Calculated properties

Cu$_{3}$KS$_{2}$ (C2/m), element: Cu, temperature: 600, vacancies: 0
functional: PET-MAD, by classical dynamics
remark: an upper limit
log10 of Cu's tracer diffusion coefficient (or its upper limit) at 600 K in the perfect crystal, in dynamics under a universal potential: -7.90 cm²/s
log10 of Cu's ionic conductivity (or its upper limit) at 600 K in the perfect crystal, in dynamics under a universal potential: -2.76 S/cm